First-principles data

## NaMgBeF5 [C2/c]
DFT (r2SCAN) results
mean Bader basin volume (Na): 8.6 Å³
mean Bader basin volume (Mg): 4.4 Å³
mean Bader basin volume (Be): 1.3 Å³
mean Bader basin volume (F): 15.0 Å³

## La<sub>8</sub>AuZn<sub>2</sub> [No. 12]
DFT (r2SCAN) results
mean Bader basin volume (La): 30.6 Å³
mean Bader basin volume (Au): 36.7 Å³
mean Bader basin volume (Zn): 31.3 Å³

## LaScCo<sub>10</sub> [No. 47]
DFT (r2SCAN) results
states at the Fermi level: 0.78 per eV per atom

## ZnSeO<sub>4</sub> [No. 63]
DFT (r2SCAN) results
bulk modulus: 71 GPa

## B2 YCd
DFT (r2SCAN) results
states at the Fermi level: 0.82 per eV per atom

## Na2ZnGeO4 [Pc]
r2SCAN shifted to the HSE06 gap results
refractive index at long wavelengths: 1.66
electronic permittivity: 2.75
refractive index at 589 nm: 1.68
birefringence at long wavelengths: 0.008
birefringence at 589 nm: 0.009
Abbe number: 37

## La<sub>2</sub>MnGe<sub>3</sub> [No. 25]
DFT (r2SCAN) results
nearest neighbours (Mn–Ge): 2.47 Å
nearest neighbours (Ge–Ge): 2.51 Å
nearest neighbours (La–Ge): 3.27 Å

## SrCu<sub>2</sub>GaSe<sub>4</sub> [No. 121]
DFT (r2SCAN) results
band centre from the Fermi level (filled shells, Se 4p): -2.98 eV

## Hf<sub>2</sub>ZrBi [No. 11]
DFT (r2SCAN) results
colour CIELAB (L*): 74
colour CIELAB (a*): 2
colour CIELAB (b*): 2
colour CIELAB (C*): 2

## SrCaZn<sub>3</sub> [No. 63]
DFT (r2SCAN) results
reflectance (450 nm): 66 %
reflectance (550 nm): 70 %
reflectance (633 nm): 72 %
reflectance (650 nm): 73 %

## K<sub>3</sub>Pr<sub>2</sub>PmSe<sub>6</sub> [No. 12]
r2SCAN+rVV10 results
electron effective mass: 0.53 electron masses

## CaAg<sub>3</sub>Al<sub>5</sub> [No. 63]
DFT (r2SCAN) results
unscreened plasma energy of free electrons: 4.00 eV
least unscreened plasma energy over polarisations: 3.30 eV
lowest plasmon: 12.34 eV
plasmonic quality −ε1/ε2 at 633 nm: 0.26
sunlight absorbed by an opaque piece: 35 %
daylight through a 10 nm film: 16 %

## RbKSe<sub>3</sub> [No. 36]
r2SCAN+rVV10 results
nearest neighbours (Se–Se): 2.39 Å
nearest neighbours (K–Se): 3.26 Å
nearest neighbours (Rb–Se): 3.44 Å

## K2ScGaF6 [Fm-3m]
r2SCAN + SOC results
valence spin splitting: 0.00 meV
valence spin splitting coefficient α: 0.00 eV Å
conduction spin splitting: 0.00 meV
conduction spin splitting coefficient α: 0.00 eV Å

## MgInGaS<sub>4</sub> [No. 74]
DFT (r2SCAN) results
electron density of states mass: 0.17 m_e
effective density of conduction states at 300 K: 1.8e+18 per cm³
distance to the next conduction band: 0.32 eV
hole mass: 1.1 m_e
hole density of states mass: 4.2 m_e
effective density of valence states at 300 K: 2.2e+20 per cm³

## MgAuIn [P-62m]
DFT (r2SCAN) results
width of hyperbolic range: 0.00 eV
mean interband ε2 from 800 to 2500 nm: 61

## Zr<sub>2</sub>Ta<sub>3</sub>Fe [No. 194]
DFT (r2SCAN) results
mean Bader charge (Zr): 1.20 e
mean Bader charge (Ta): -0.38 e
mean Bader charge (Fe): -1.26 e

## PbSbO<sub>2</sub>At [No. 63]
r2SCAN shifted to the HSE06 gap + SOC results
refractive index at 589 nm (along a): 3.17
refractive index at 589 nm (along b): 2.99
refractive index at 589 nm (along c): 3.36

## LaFe<sub>2</sub>C<sub>2</sub> [No. 70]
DFT (r2SCAN) results
formation energy: -0.04 eV per atom

## Ca<sub>2</sub>Pt<sub>4</sub>InSn<sub>3</sub> [No. 115]
DFT (r2SCAN) results
electrons per atom (filled shells, Sn 5s): 1.5
band centre from the Fermi level (filled shells, Sn 5s): -7.93 eV
electrons per atom (filled shells, Sn 5p): 2.9
band centre from the Fermi level (filled shells, Sn 5p): -3.48 eV

## BaSr<sub>4</sub>Zn [No. 123]
DFT (r2SCAN) results
plasma frequency: 2.60 eV
rms Fermi velocity: 4.37 ×10⁵ m/s
resistivity times mean free path: 35.2 ×10⁻¹⁶ Ω m²
lowest plasma frequency: 1.66 eV
highest plasma frequency: 2.96 eV
resistivity times mean free path along best axis: 27.6 ×10⁻¹⁶ Ω m²

## Sr3InAlSn2 [Imm2]
DFT (r2SCAN) results
resistivity times mean free path along worst axis: 271 ×10⁻¹⁶ Ω m²

## ThIrIn<sub>5</sub> [No. 123]
DFT (r2SCAN) results
interband ε2 (3 eV): 14
interband ε2 (5 eV): 8.9

## Ba2CaZn [P4/mmm]
DFT (r2SCAN) results
colour CIELAB (L*): 80
colour CIELAB (a*): 7
colour CIELAB (b*): 4
colour CIELAB (C*): 8

## Hf<sub>3</sub>Ti<sub>4</sub>Bi<sub>2</sub> [No. 12]
DFT (r2SCAN) results
volume: 20.6 Å³ per atom

## YSc<sub>2</sub>Ga<sub>4</sub> [No. 139]
DFT (r2SCAN) results
interband ε2 (3 eV): 11
interband ε2 (5 eV): 11

## Ba<sub>3</sub>ThZr<sub>2</sub>O<sub>9</sub> [No. 164]
r2SCAN shifted to the HSE06 gap results
refractive index at long wavelengths: 2.00
electronic permittivity: 3.99
refractive index at 589 nm: 2.04
birefringence at long wavelengths: 0.003
birefringence at 589 nm: 0.003
Abbe number: 38

## K<sub>2</sub>LiPuCl<sub>6</sub> [No. 14]
r2SCAN+rVV10 results
site moments (Pu): 4.70 μB

## Ba2In2Bi2Sb [C2/m]
r2SCAN+rVV10 results
states at the Fermi level per eV per atom of its element (Ba 5d): 0.15
states at the Fermi level per eV per atom of its element (In 5s): 0.076
states at the Fermi level per eV per atom of its element (In 5p): 0.24
states at the Fermi level per eV per atom of its element (Bi 6s): 0.037
states at the Fermi level per eV per atom of its element (Bi 6p): 0.39
states at the Fermi level per eV per atom of its element (Sb 5s): 0.005

## Ba2Mg16Ag [R3m]
DFT (r2SCAN) results
resistivity times mean free path along worst axis: 27.7 ×10⁻¹⁶ Ω m²

## Ba2LaCu2NbO8 [I4/mcm]
r2SCAN+U results
nearest neighbours (Nb–O): 1.96 Å
nearest neighbours (Cu–O): 1.99 Å
nearest neighbours (La–O): 2.52 Å
nearest neighbours (Ba–O): 2.83 Å

## Zr<sub>5</sub>Bi<sub>3</sub>S [No. 193]
DFT (r2SCAN) results
electrons per atom (filled shells, Zr 4d): 3.3
band centre from the Fermi level (filled shells, Zr 4d): -2.36 eV
electrons per atom (filled shells, Bi 6s): 1.6
band centre from the Fermi level (filled shells, Bi 6s): -12.07 eV
electrons per atom (filled shells, Bi 6p): 3.5
band centre from the Fermi level (filled shells, Bi 6p): -3.83 eV